First-principles data

compound  case  theory  remark  shortest distance from the molecule's Si to the surface's O [Å]  Bader charge of the adsorbate [e]
amorphous MoO$_{3}$ with 4.1 OH/nm² (model of the native oxide on Mo)  (dimethylamino)trimethylsilane adsorbed, 1.46 nm² cell  r2SCAN+rVV10  a lower, reacted state exists; an electron probably moves on adsorption; one patch of a glass that a learned potential made; the adsorbed molecule is an ion  3.32  0.49